DFT results

An H atom (neighbours Zn at 1.72 Å (which has 4 O), Zn at 1.87 Å (4 O); nearest O at 2.23 and 2.31 Å) with the most spin in its sphere at interstitial H (charge 0; as H on metal; nearest metals Zn at 1.7 Å, Zn at 1.9 Å, Zn at 2.5 Å, Zn at 3.1 Å and Zn at 3.1 Å) in amorphous In-Zn oxide (In:Zn = 1:1) was studied in DFT (r2SCAN) (remark: a learned potential made the glass; the structure isn't a minimum in HSE06; this form is never the stable one in HSE06), where its s-like net spin within the atom's PAW radius equals 0.204 electrons.
Within HSE06 on r2SCAN+rVV10 geometries, wurtzite Al0.67Sc0.33N with Zn on 4.17% of the cation sites and Ti on 4.17% of the cation sites (stress-free, one quasi-random Al28Sc16Ti2Zn2N48 cell, uniform polarization reversal through the layered hexagonal structure) (remark: not checked against measurements; probably an upper bound) is found to have a ΔE_sw (switching barrier) of 58.8 meV per formula unit.